Relaxed structures from a DFT study of Ta on Si's site at the Frank partial of vacancy type in Si (Fd-3m)

They can include metastable forms and reference structures, such as a clean host or a free molecule. Learned potentials proposed many of the starting structures, and made any amorphous part.

The defect in the dipole's cell (Si615Ta, charge +1), relaxed in r2SCAN:
616
Lattice="21.269 -20.057 -2.2998 19.0102 20.057 1.6686 0 0 15.3992" pbc="T T T"
Si 34.037 -6.074 -0.567
Si 34.048 -3.684 -0.58
Si 36.273 -2.797 -0.601
Si 31.859 -7.075 -0.541
Si 29.591 -3.26 -0.533
Si 22.989 -13.39 -0.355
Si 23.02 -11.039 -0.362
Si 29.71 -10.61 -0.442
Si 25.249 -10.175 -0.391
Si 25.279 -7.818 -0.393
Si 20.742 -7.294 -0.359
Si 27.47 -6.831 -0.428
Si 20.74 -4.986 -0.36
Si 27.478 -4.459 -0.409
Si 22.944 -4.212 -0.373
Si 18.611 -1.136 -0.385
Si 18.425 -17.277 -0.322
Si 20.7 -16.526 -0.335
Si 20.732 -14.176 -0.331
Si 16.186 -13.311 -0.289
Si 16.199 -10.949 -0.286
Si 18.482 -10.335 -0.324
Si 18.501 -8.016 -0.336
Si 14.02 -6.871 -0.29
Si 14.038 -4.538 -0.329
Si 16.346 -4.166 -0.348
Si 22.823 -1.927 -0.336
Si 24.952 -1.118 -0.298
Si 11.759 -9.698 -0.184
Si 11.729 -7.312 -0.157
Si 24.95 1.146 -0.203
Si 7.353 -6.043 -0.077
Si 27.26 1.342 -0.085
Si 7.386 -3.628 -0.036
Si 9.657 -2.881 -0.043
Si 0.551 0.39 0.032
Si 2.803 -0.382 0.052
Si 7.305 0.438 0.137
Si 9.543 -0.348 0.246
Si 30.811 0.398 1.2
Si 32.923 -2.893 1.344
Si 13.186 -1.364 1.269
Si 33.014 -0.448 1.263
Si 39.69 -0.382 1.323
Si 37.444 0.395 1.31
Si 30.729 -6.368 1.399
Si 30.759 -3.951 1.382
Si 15.465 -1.138 1.421
Si 30.629 2.956 1.394
Si 32.897 3.672 1.388
Si 32.922 6.094 1.422
Si 26.362 -13.266 1.542
Si 26.391 -10.891 1.529
Si 28.573 -9.899 1.491
Si 28.611 -7.512 1.487
Si 24.121 -7.146 1.539
Si 24.12 -4.819 1.549
Si 26.308 -3.87 1.538
Si 19.64 -1.919 1.539
Si 15.444 1.127 1.518
Si 28.544 7.401 1.516
Si 28.515 9.778 1.536
Si 21.848 -17.289 1.59
Si 24.108 -16.493 1.578
Si 17.313 -14.12 1.628
Si 24.132 -14.131 1.568
Si 19.591 -13.423 1.599
Si 19.619 -11.084 1.597
Si 21.873 -10.319 1.568
Si 15.108 -10.086 1.646
Si 21.894 -7.987 1.563
Si 15.108 -7.742 1.629
Si 17.399 -7.237 1.591
Si 17.423 -4.94 1.577
Si 19.644 -4.225 1.566
Si 12.965 -3.649 1.594
Si 21.79 -1.152 1.583
Si 21.754 1.149 1.634
Si 17.554 1.948 1.586
Si 23.954 4.185 1.639
Si 26.253 4.569 1.629
Si 26.266 6.909 1.604
Si 21.784 8.043 1.648
Si 24.076 10.987 1.618
Si 24.089 13.348 1.63
Si 12.834 -10.633 1.721
Si 26.101 -1.575 1.667
Si 23.91 1.908 1.705
Si 17.361 4.225 1.671
Si 12.772 4.414 1.738
Si 19.559 5.006 1.657
Si 19.547 7.312 1.671
Si 14.989 7.8 1.714
Si 15.02 10.159 1.721
Si 21.796 10.361 1.65
Si 17.246 11.039 1.69
Si 17.274 13.391 1.693
Si 19.528 14.186 1.67
Si 19.554 16.536 1.68
Si 21.827 17.292 1.669
Si 8.408 -6.98 1.834
Si 10.655 -6.359 1.793
Si 10.66 -3.942 1.84
Si 12.799 6.791 1.755
Si 10.562 10.58 1.776
Si 3.968 -3.548 1.919
Si 6.239 -2.798 1.905
Si 10.69 3.14 1.935
Si 6.222 3.654 1.941
Si 6.233 6.047 1.914
Si 8.414 7.044 1.881
Si 6.184 -0.387 2.036
Si 27.733 0.12 1.963
Si 3.943 0.406 1.99
Si 3.984 2.798 1.952
Si 10.565 0.676 2.228
Si 29.722 -0.681 2.991
Si 12.613 -0.117 3.138
Si 36.324 -0.4 3.232
Si 34.098 0.405 3.209
Si 31.868 -7.08 3.321
Si 34.038 -6.063 3.282
Si 34.053 -3.667 3.272
Si 29.593 -3.157 3.264
Si 36.282 -2.795 3.252
Si 34.027 2.824 3.299
Si 36.296 3.571 3.282
Si 29.711 -10.611 3.41
Si 27.476 -6.809 3.42
Si 27.511 -4.431 3.433
Si 16.47 -1.899 3.362
Si 14.233 1.583 3.438
Si 29.62 3.998 3.357
Si 29.621 6.419 3.4
Si 31.867 7.035 3.363
Si 18.426 -17.277 3.535
Si 20.701 -16.526 3.519
Si 20.732 -14.175 3.52
Si 22.989 -13.389 3.496
Si 23.021 -11.037 3.489
Si 18.477 -10.341 3.526
Si 25.251 -10.168 3.459
Si 18.494 -8.022 3.514
Si 25.285 -7.809 3.456
Si 20.734 -7.301 3.491
Si 20.728 -4.994 3.491
Si 14.037 -4.54 3.519
Si 16.344 -4.167 3.5
Si 22.928 -4.22 3.481
Si 22.765 -1.939 3.526
Si 18.616 -1.138 3.454
Si 18.572 1.162 3.505
Si 25.174 7.778 3.534
Si 25.169 10.124 3.531
Si 27.438 10.694 3.474
Si 16.179 -13.318 3.56
Si 16.194 -10.955 3.563
Si 14.018 -6.874 3.559
Si 24.873 -1.115 3.579
Si 20.72 1.934 3.551
Si 27.319 3.686 3.559
Si 13.976 3.865 3.636
Si 20.656 4.24 3.574
Si 16.164 4.816 3.607
Si 22.871 4.96 3.564
Si 16.158 7.143 3.63
Si 22.888 7.26 3.565
Si 18.383 7.994 3.602
Si 18.399 10.326 3.609
Si 20.651 11.101 3.581
Si 20.676 13.439 3.589
Si 16.131 14.13 3.624
Si 22.952 14.146 3.563
Si 16.15 16.494 3.622
Si 18.405 17.298 3.61
Si 11.757 -9.704 3.663
Si 11.728 -7.316 3.692
Si 24.852 1.151 3.677
Si 11.664 7.481 3.695
Si 11.701 9.869 3.696
Si 13.88 10.872 3.656
Si 13.908 13.247 3.654
Si 7.351 -6.039 3.772
Si 7.385 -3.625 3.813
Si 9.657 -2.881 3.807
Si 27.127 1.39 3.825
Si 9.556 6.314 3.805
Si 2.804 -0.382 3.907
Si 0.554 0.391 3.891
Si 7.359 2.872 3.869
Si 9.544 3.885 3.854
Si 7.303 0.438 3.988
Si 9.543 -0.348 4.097
Si 30.727 0.376 4.957
Si 13.194 -1.364 5.118
Si 32.954 -0.43 5.09
Si 30.717 -6.334 5.235
Si 30.734 -3.899 5.194
Si 32.908 -2.871 5.185
Si 39.685 -0.382 5.182
Si 37.437 0.395 5.175
Si 30.613 2.921 5.239
Si 32.881 3.662 5.237
Si 28.573 -9.893 5.338
Si 28.612 -7.503 5.332
Si 15.475 -1.138 5.27
Si 32.915 6.083 5.272
Si 28.548 7.37 5.345
Si 21.846 -17.29 5.443
Si 24.107 -16.494 5.43
Si 24.132 -14.131 5.418
Si 19.586 -13.425 5.449
Si 26.362 -13.264 5.392
Si 19.616 -11.086 5.446
Si 26.391 -10.889 5.378
Si 21.871 -10.321 5.417
Si 21.891 -7.988 5.412
Si 17.394 -7.241 5.442
Si 24.119 -7.146 5.386
Si 17.417 -4.943 5.427
Si 24.12 -4.819 5.395
Si 19.635 -4.228 5.418
Si 26.308 -3.87 5.372
Si 12.967 -3.649 5.443
Si 19.612 -1.923 5.395
Si 21.753 -1.151 5.445
Si 15.448 1.127 5.363
Si 17.558 1.946 5.428
Si 28.517 9.758 5.375
Si 17.307 -14.124 5.478
Si 15.105 -10.09 5.495
Si 15.104 -7.745 5.479
Si 26.066 -1.58 5.513
Si 21.702 1.149 5.498
Si 17.362 4.223 5.519
Si 23.943 4.192 5.491
Si 26.244 4.582 5.477
Si 19.559 5.004 5.504
Si 26.26 6.916 5.454
Si 19.547 7.311 5.519
Si 21.783 8.041 5.494
Si 21.796 10.36 5.498
Si 17.248 11.038 5.541
Si 24.075 10.987 5.463
Si 24.088 13.349 5.478
Si 17.276 13.391 5.545
Si 19.529 14.186 5.521
Si 19.554 16.536 5.532
Si 21.827 17.292 5.521
Si 12.831 -10.636 5.57
Si 10.656 -6.358 5.641
Si 23.841 1.92 5.577
Si 12.774 4.411 5.588
Si 12.801 6.788 5.606
Si 14.991 7.798 5.565
Si 15.022 10.157 5.573
Si 10.566 10.576 5.632
Si 8.409 -6.98 5.677
Si 10.662 -3.941 5.689
Si 8.414 7.043 5.732
Si 3.968 -3.55 5.77
Si 6.239 -2.798 5.757
Si 27.684 0.12 5.804
Si 3.941 0.406 5.845
Si 3.983 2.798 5.804
Si 10.691 3.139 5.784
Si 6.221 3.654 5.791
Si 6.233 6.047 5.765
Si 6.183 -0.387 5.889
Si 10.569 0.675 6.078
Si 29.692 -0.671 6.8
Si 12.618 -0.116 6.986
Si 34.031 -6.056 7.128
Si 34.037 -3.658 7.113
Si 29.581 -3.147 7.104
Si 36.268 -2.792 7.101
Si 36.276 -0.397 7.086
Si 34.03 0.405 7.058
Si 36.283 3.568 7.133
Si 31.861 -7.073 7.152
Si 16.467 -1.898 7.22
Si 34.009 2.822 7.152
Si 29.61 3.993 7.199
Si 29.616 6.414 7.246
Si 31.861 7.031 7.211
Si 22.986 -13.39 7.346
Si 23.02 -11.038 7.337
Si 29.712 -10.612 7.254
Si 25.25 -10.169 7.307
Si 25.283 -7.81 7.302
Si 20.731 -7.303 7.34
Si 27.474 -6.808 7.264
Si 20.724 -4.997 7.34
Si 27.506 -4.429 7.273
Si 22.924 -4.224 7.326
Si 18.612 -1.136 7.319
Si 14.242 1.582 7.288
Si 27.438 10.694 7.311
Si 18.412 -17.279 7.387
Si 20.692 -16.529 7.37
Si 20.728 -14.178 7.37
Si 16.174 -13.32 7.41
Si 16.192 -10.956 7.413
Si 18.474 -10.342 7.375
Si 18.492 -8.024 7.364
Si 14.019 -6.872 7.409
Si 14.038 -4.539 7.37
Si 16.345 -4.166 7.352
Si 22.742 -1.946 7.377
Si 24.845 -1.122 7.423
Si 18.549 1.163 7.364
Si 20.688 1.938 7.414
Si 27.307 3.698 7.404
Si 20.65 4.243 7.426
Si 22.863 4.969 7.415
Si 22.884 7.267 7.416
Si 25.169 7.789 7.381
Si 25.167 10.131 7.379
Si 20.652 11.098 7.431
Si 20.676 13.438 7.44
Si 22.952 14.144 7.414
Si 11.757 -9.699 7.511
Si 11.728 -7.313 7.541
Si 24.815 1.144 7.522
Si 13.978 3.863 7.486
Si 16.167 4.813 7.457
Si 16.161 7.14 7.48
Si 11.666 7.477 7.545
Si 18.385 7.992 7.452
Si 11.705 9.863 7.546
Si 18.4 10.325 7.46
Si 13.88 10.875 7.505
Si 13.908 13.253 7.503
Si 16.131 14.132 7.475
Si 16.15 16.496 7.477
Si 18.406 17.298 7.463
Si 7.353 -6.044 7.621
Si 27.087 1.403 7.649
Si 7.386 -3.629 7.663
Si 9.658 -2.882 7.656
Si 0.542 0.39 7.749
Si 7.36 2.871 7.718
Si 9.545 3.883 7.703
Si 9.557 6.311 7.654
Si 2.798 -0.382 7.762
Si 7.307 0.437 7.836
Si 9.545 -0.349 7.945
Si 30.64 0.386 8.803
Si 30.731 -3.923 9.024
Si 32.892 -2.877 9.037
Si 13.19 -1.363 8.97
Si 32.883 -0.434 8.957
Si 39.656 -0.382 9.037
Si 37.391 0.393 9.032
Si 30.717 -6.349 9.075
Si 15.469 -1.137 9.125
Si 30.588 2.943 9.101
Si 32.867 3.661 9.091
Si 32.908 6.085 9.123
Si 26.362 -13.266 9.24
Si 26.39 -10.891 9.226
Si 28.573 -9.899 9.183
Si 28.61 -7.513 9.173
Si 24.118 -7.147 9.233
Si 24.116 -4.819 9.242
Si 26.305 -3.874 9.215
Si 15.444 1.127 9.223
Si 28.54 7.396 9.179
Si 28.513 9.775 9.217
Si 21.847 -17.291 9.289
Si 24.108 -16.494 9.277
Si 17.302 -14.127 9.328
Si 24.132 -14.132 9.266
Si 19.582 -13.428 9.298
Si 19.614 -11.088 9.295
Si 21.869 -10.322 9.266
Si 15.11 -10.081 9.345
Si 21.891 -7.989 9.26
Si 15.108 -7.738 9.328
Si 17.399 -7.236 9.292
Si 17.422 -4.939 9.278
Si 19.642 -4.225 9.27
Si 12.967 -3.649 9.293
Si 19.626 -1.919 9.256
Si 26.049 -1.584 9.344
Si 21.771 -1.148 9.311
Si 21.692 1.151 9.349
Si 17.554 1.947 9.293
Si 23.939 4.199 9.339
Si 26.235 4.601 9.319
Si 26.256 6.932 9.3
Si 21.784 8.042 9.349
Si 24.077 10.986 9.317
Si 24.09 13.347 9.33
Si 12.835 -10.623 9.42
Si 23.829 1.927 9.425
Si 17.361 4.224 9.373
Si 12.775 4.411 9.438
Si 19.56 5.005 9.359
Si 19.548 7.312 9.372
Si 14.991 7.798 9.414
Si 15.022 10.157 9.422
Si 21.797 10.361 9.35
Si 17.248 11.038 9.391
Si 17.275 13.391 9.396
Si 19.529 14.186 9.372
Si 19.554 16.536 9.384
Si 21.827 17.291 9.372
Si 8.41 -6.982 9.53
Si 10.656 -6.359 9.492
Si 10.661 -3.942 9.539
Si 12.802 6.787 9.457
Si 10.563 10.581 9.472
Si 3.97 -3.55 9.619
Si 6.241 -2.8 9.606
Si 27.643 0.143 9.6
Si 10.691 3.139 9.634
Si 6.223 3.654 9.64
Si 6.234 6.047 9.613
Si 8.415 7.043 9.579
Si 6.187 -0.388 9.736
Si 3.947 0.405 9.691
Si 3.985 2.797 9.652
Si 10.566 0.675 9.927
Si 29.559 -0.783 10.636
Si 12.612 -0.117 10.838
Si 29.562 -3.227 10.939
Si 36.219 -0.4 10.949
Si 33.932 0.39 10.948
Si 31.854 -7.068 11.005
Si 34.028 -6.064 10.976
Si 34.035 -3.67 10.958
Si 36.26 -2.794 10.953
Si 33.985 2.815 11.01
Si 36.267 3.561 10.985
Si 29.598 4.076 11.041
Si 29.709 -10.609 11.105
Si 27.467 -6.835 11.108
Si 27.491 -4.469 11.114
Si 16.466 -1.898 11.071
Si 14.233 1.582 11.142
Si 29.61 6.471 11.079
Si 31.865 7.049 11.06
Si 18.419 -17.281 11.228
Si 20.695 -16.529 11.215
Si 20.729 -14.179 11.217
Si 22.986 -13.392 11.194
Si 23.018 -11.042 11.186
Si 18.482 -10.334 11.225
Si 25.246 -10.177 11.156
Si 18.5 -8.015 11.214
Si 25.277 -7.821 11.15
Si 20.741 -7.294 11.191
Si 20.737 -4.987 11.192
Si 14.038 -4.538 11.22
Si 16.346 -4.166 11.202
Si 22.941 -4.213 11.181
Si 22.795 -1.93 11.239
Si 18.611 -1.136 11.171
Si 18.561 1.164 11.223
Si 27.302 3.742 11.247
Si 25.174 7.783 11.24
Si 25.169 10.127 11.234
Si 27.44 10.69 11.166
Si 16.184 -13.304 11.26
Si 16.199 -10.943 11.263
Si 14.02 -6.871 11.259
Si 24.913 -1.104 11.302
Si 20.705 1.937 11.279
Si 13.976 3.864 11.338
Si 20.655 4.243 11.28
Si 16.165 4.815 11.309
Si 22.869 4.967 11.271
Si 16.159 7.142 11.331
Si 22.887 7.266 11.27
Si 18.384 7.993 11.303
Si 18.401 10.325 11.31
Si 20.653 11.099 11.282
Si 13.902 13.253 11.347
Si 20.677 13.438 11.29
Si 16.126 14.134 11.324
Si 22.953 14.144 11.264
Si 16.141 16.499 11.325
Si 18.398 17.298 11.313
Si 11.759 -9.697 11.363
Si 11.729 -7.311 11.392
Si 24.829 1.164 11.361
Si 11.663 7.482 11.393
Si 11.7 9.872 11.392
Si 13.878 10.876 11.352
Si 7.353 -6.044 11.471
Si 7.387 -3.629 11.513
Si 9.658 -2.882 11.506
Si 27.109 1.45 11.457
Si 9.556 6.314 11.504
Si 2.803 -0.383 11.603
Si 0.551 0.39 11.585
Si 7.36 2.872 11.568
Si 9.544 3.885 11.553
Si 7.306 0.438 11.686
Si 9.544 -0.348 11.795
Ta 30.393 0.474 12.675
Si 13.187 -1.364 12.82
Si 30.707 -6.352 12.937
Si 30.719 -3.923 12.89
Si 32.904 -2.924 12.897
Si 32.803 -0.504 12.899
Si 39.676 -0.384 12.867
Si 37.421 0.39 12.853
Si 32.863 3.696 12.941
Si 28.57 -9.899 13.037
Si 28.602 -7.514 13.029
Si 15.466 -1.138 12.974
Si 30.535 3.09 12.984
Si 32.919 6.11 12.972
Si 28.548 7.39 13.048
Si 21.848 -17.29 13.137
Si 24.108 -16.494 13.126
Si 24.132 -14.132 13.116
Si 19.588 -13.424 13.147
Si 26.362 -13.267 13.091
Si 19.619 -11.083 13.145
Si 26.388 -10.892 13.077
Si 21.874 -10.318 13.116
Si 21.899 -7.984 13.111
Si 17.402 -7.234 13.142
Si 24.128 -7.142 13.085
Si 17.425 -4.937 13.128
Si 24.136 -4.812 13.096
Si 19.645 -4.223 13.119
Si 26.333 -3.867 13.063
Si 12.966 -3.649 13.144
Si 19.631 -1.918 13.102
Si 15.442 1.127 13.071
Si 17.551 1.948 13.142
Si 28.517 9.771 13.076
Si 17.309 -14.122 13.175
Si 15.114 -10.078 13.196
Si 15.111 -7.735 13.179
Si 26.204 -1.559 13.193
Si 21.778 -1.149 13.154
Si 21.734 1.151 13.206
Si 17.361 4.226 13.223
Si 23.95 4.198 13.197
Si 26.25 4.586 13.195
Si 19.56 5.006 13.209
Si 26.265 6.921 13.163
Si 19.547 7.312 13.222
Si 21.784 8.042 13.199
Si 21.797 10.361 13.201
Si 17.246 11.039 13.24
Si 24.077 10.986 13.168
Si 24.09 13.347 13.18
Si 17.274 13.391 13.242
Si 19.528 14.185 13.22
Si 19.553 16.535 13.231
Si 21.827 17.291 13.22
Si 12.84 -10.619 13.272
Si 10.656 -6.358 13.343
Si 27.89 0.155 13.341
Si 23.882 1.925 13.294
Si 12.773 4.414 13.287
Si 12.8 6.791 13.305
Si 14.989 7.8 13.264
Si 15.02 10.159 13.27
Si 10.56 10.584 13.324
Si 8.41 -6.982 13.381
Si 10.661 -3.941 13.39
Si 8.414 7.044 13.43
Si 3.969 -3.55 13.468
Si 6.24 -2.799 13.455
Si 3.946 0.405 13.538
Si 3.985 2.797 13.501
Si 10.69 3.14 13.484
Si 6.222 3.655 13.489
Si 6.233 6.048 13.463
Si 6.186 -0.388 13.585
Si 10.564 0.677 13.777
Si 30.002 -0.86 14.687
Si 12.611 -0.117 14.688
Si 34.065 0.392 14.738
Si 36.304 -0.401 14.775
Si 34.006 2.819 14.836
Si 36.281 3.567 14.827
Si 16.466 -1.898 14.918
Si 31.872 7.054 14.916
Si 14.231 1.583 14.991
Si 29.614 4.097 14.95
Si 29.616 6.482 14.976
Si 27.44 10.691 15.019
Si 18.566 1.163 15.066
Si 20.711 1.937 15.119
Si 27.335 3.67 15.109
Si 20.656 4.243 15.128
Si 22.871 4.967 15.121
Si 22.888 7.266 15.12
Si 25.174 7.784 15.091
Si 25.17 10.128 15.085
Si 20.652 11.099 15.131
Si 20.676 13.438 15.139
Si 22.953 14.144 15.113
Si 13.975 3.865 15.187
Si 16.164 4.817 15.158
Si 16.158 7.143 15.18
Si 11.662 7.482 15.243
Si 18.383 7.994 15.152
Si 11.699 9.871 15.242
Si 18.399 10.326 15.159
Si 13.878 10.875 15.201
Si 13.904 13.251 15.196
Si 16.128 14.131 15.171
Si 16.145 16.494 15.17
Si 18.401 17.296 15.159
Si 7.359 2.872 15.418
Si 9.543 3.886 15.403
Si 9.555 6.315 15.353
